Compound	Case	Method	Remark	log10 of the unblocked reaction probability per gas-surface encounter at 300 °C (no blocking by the layer)
the reaction Ru(chd)(CO)3* → Ru(chd)(CO)2* + CO* on Ru(10-15) precovered with 5.9 O per nm²	1.69 nm² cell, chd: 1,3-cyclohexadiene	harmonic transition-state theory on optB88-vdW//rev-vdW-DF2	the same calculation in rev-vdW-DF2 missed its lab check on clean surfaces' barriers; the layer rearranges into a higher form than its reference, and a lower one may exist; the search may have missed a lower arrangement of the layer; may be too fast, as any rise to the separated fragments isn't counted	0.0
CH₃CH₂OH* → CH₃CHOH* + H* on Mo(110) already carrying 2.9 × 10¹⁴ (CH₃)₃CN/cm²	1.75 nm² cell	harmonic transition-state theory on rev-vdW-DF2	this method missed its lab check on clean surfaces' barriers; any barrier to entering the layer is left out	-4.8
the reaction Rh(C2H4)2(acac)* → Rh(C2H4)(acac)* + C2H4* on Rh(211) precovered with 11.2 H per nm²	1.78 nm² cell, acac: acetylacetonate	harmonic transition-state theory on RPBE//rev-vdW-DF2	DFT didn't follow the whole path; may be too fast, as any rise to the separated fragments isn't counted	-14.8
N₂H₄* → NH₂NH* + H* on Ir(111) already carrying 2.9 × 10¹⁴ PF₃/cm²	1.03 nm² cell	harmonic transition-state theory on rev-vdW-DF2	this method missed its lab check on clean surfaces' barriers; any barrier to entering the layer is left out	0.0